Simulation summary

When gaseous GaMe2(OEt) (name: ethoxodimethylgallium) is calculated with ωB97X-D3(BJ), the zero-point vibrational energy is 3.879 eV.
We ran ωB97X-D3(BJ) on gaseous YOF (name: fluorooxoyttrium) and found that its zero-point vibrational energy is 0.098 eV.
When gaseous AlCl2(OSiMe3) (name: dichloro(trimethylsiloxo)aluminium) is calculated with ωB97X-D3(BJ), the zero-point vibrational energy is 3.264 eV.
We ran ωB97X-D3(BJ) on gaseous IrCl3(NH2) (name: amidotrichloroiridium) and found that its zero-point vibrational energy is 0.849 eV, its lowest harmonic vibrational frequency is 73 cm^-1 and its maximum harmonic wavenumber ν̃_max is 3622 cm^-1.
When gaseous H2SO4 (name: sulfuric acid) is calculated with ωB97X-D3(BJ), the zero-point vibrational energy is 1.089 eV, the lowest harmonic vibrational frequency is 259 cm^-1 and the maximum harmonic wavenumber ν̃_max is 3815 cm^-1.
When gaseous GeH2Br2⁺ (doublet, cation of: dibromogermane) is calculated with ωB97X-D3(BJ), the zero-point vibrational energy is 0.487 eV, the lowest harmonic vibrational frequency is 146 cm^-1 and the maximum harmonic wavenumber ν̃_max is 2313 cm^-1.
When gaseous TaCl5(NCMe) (name: (acetonitrile)pentachlorotantalum) is calculated with ωB97X-D3(BJ), the zero-point vibrational energy is 1.479 eV.
We ran ωB97X-D3(BJ) on gaseous Ta(NtBu)(OH)⁻ (doublet, anion of: (tert-butylimido)(hydroxo)tantalum) and found that its zero-point vibrational energy is 3.748 eV.
We ran ωB97X-D3(BJ) on gaseous IrCp(C2Me2)(CO) (name: (2-butyne)(carbonyl)(cyclopentadienyl)iridium) and found that its zero-point vibrational energy is 4.924 eV.
When gaseous SiCl(OH)2 (name: chlorodihydroxosilicon) is calculated with ωB97X-D3(BJ), the zero-point vibrational energy is 0.810 eV, the lowest harmonic vibrational frequency is 76 cm^-1 and the maximum harmonic wavenumber ν̃_max is 3920 cm^-1.
When gaseous AlMe(OtBu)⁺ (singlet, cation of: (tert-butoxo)(methyl)aluminium) is calculated with ωB97X-D3(BJ), the zero-point vibrational energy is 4.440 eV.
We ran ωB97X-D3(BJ) on gaseous AlCl3(SMe2) (name: trichloro(dimethyl sulfide)aluminium) and found that its zero-point vibrational energy is 2.277 eV.